Calculated properties

Q: What does DFT (PBEsol) give for CaRu₂P₂ (calcium ruthenium phosphide) (I4/mmm) (on the lattice of CaNi2P2)?
A: The out-of-plane (c-axis) ρλ product is 10.75 10⁻¹⁶ Ω m².

Task: estimate the DFT (PBEsol) result for L12 Ga₃Sc (Pm3̄m) (-2.25% biaxial strain in the (111) plane, other dimensions held).
Answer: out-of-plane (c-axis) ρλ product 9.029 10⁻¹⁶ Ω m², energy relative to the unstrained structure 11.02 meV/atom and average in-plane stress (tensile positive) -4.862 GPa

Task: estimate the DFT (PBEsol) result for LuAuGe (P63mc) (at 12 GPa).
Answer: out-of-plane (c-axis) ρλ product 80.10 10⁻¹⁶ Ω m²

Q: What does DFT (r2SCAN) give for AlB2-type ZrB2 (P6/mmm)?
A: The out-of-plane (c-axis) ρλ product is 23.99 10⁻¹⁶ Ω m².

Q: What does DFT (r2SCAN) give for RhO2 (P42/mnm) (at 1.5 GPa)?
A: The out-of-plane (c-axis) ρλ product is 12.22 10⁻¹⁶ Ω m².

Task: estimate the DFT (r2SCAN) result for TaZr2C2N (P3m1) (on the lattice of HfZr2C2N).
Answer: out-of-plane (c-axis) ρλ product 20.36 10⁻¹⁶ Ω m²

Task: estimate the DFT (PBEsol) result for Ta₂Si (tantalum silicide) (I4/mcm) (at 12 GPa).
Answer: out-of-plane (c-axis) ρλ product 14.80 10⁻¹⁶ Ω m²

Task: estimate the DFT (LDA) result for tetragonal H₂Hf.
Answer: out-of-plane (c-axis) ρλ product 17.86 10⁻¹⁶ Ω m²